Calculated properties

crystal & space group & system & method & result \\
\hline
In4AsP3 & Amm2 & - & r2SCAN+rVV10 & bulk modulus 68 GPa \\
Fe2P2O7 & P2_1/c & - & r2SCAN+U & density 3.89 g/cm³; energy above competing phases -19 meV/atom \\
(C4H4N2)(C2I2) & P-1 & (021) slab & r2SCAN+rVV10 & surface energy 0.2 J/m² \\
h-YInO3 & - & - & r2SCAN+rVV10 & energy of formation -2.9 eV per atom \\
Ti4Ni4Ge7(110) surface & I4/mmm & spin-paired calculation & r2SCAN & surface energy 1.5 J/m² \\
MgAl & I41/amd & - & r2SCAN & net moment 0.0 μB per atom \\
SnGeSe2 & Pmc2_1 & - & AFQMC on cohesion (against r2SCAN+rVV10) & correction by AFQMC to the cohesive energy -0.07 eV per atom \\
KCo2Se3 & P2_1/m & - & r2SCAN & shear modulus 19 GPa; Young's modulus 47 GPa \\
Ti3IrN & Cmcm & (110) surface & PBEsol & surface energy 2.6 J/m² \\
CaH4P2O8 & P-1 & - & HSE06 & computed least direct gap 7.84 eV \\
SiTe & Cmc21 & - & diffusion Monte Carlo on cohesion (with LDA's fixed nodes, against r2SCAN+rVV10) & correction by diffusion Monte Carlo to the cohesive energy -0.10 eV per atom \\
Nd2MoTe4O14 & P-1 & - & r2SCAN+rVV10 & energy of formation -2.0 eV per atom \\
alpha-FeF3 & - & - & r2SCAN & shear modulus 37 GPa; Young's modulus 73 GPa \\
KLiSO4(10-11) surface & P31c & - & r2SCAN+rVV10 & surface energy 0.6 J/m² \\
ZrCuSiAs & P4/nmm & - & r2SCAN & density 6.62 g/cm³; energy above competing phases 14 meV/atom; cohesive energy 4.96 eV/atom; states at Fermi level 0.15 per eV per atom \\
orthorhombic antiperovskite Ca3AsN & - & - & HSE06 & computed band gap 1.7 eV \\